Calculated properties

1. orthorhombic dinickel silicide [Pnma], vacancy-mediated migration of Co, substitutional on the Ni site, paired with a Ni vacancy, b < a < c setting, chemical potentials limited by the elemental phases or spontaneous vacancy formation, competing compounds neglected: PBEsol on r2SCAN geometries (remark: the same calculation in r2SCAN missed its lab check; diffusion in real samples may be far faster) activation energy of diffusion with equilibrium vacancies, Ni-rich 2.63 eV, activation energy of diffusion with equilibrium vacancies, Si-rich 1.69 eV
2. orthorhombic titanium monosilicide [Pnma], vacancy-mediated migration of Ge, Si-site substitution plus Si vacancy, b < c < a cell convention, element-rich limits at the elemental phases or spontaneous vacancy onset, ignoring other compounds: optB86b-vdW on r2SCAN geometries (remark: the same calculation in r2SCAN missed its lab check; diffusion in real samples may be far faster) activation energy of diffusion with equilibrium vacancies, Ti-rich 4.00 eV, activation energy of diffusion with equilibrium vacancies, Si-rich 5.54 eV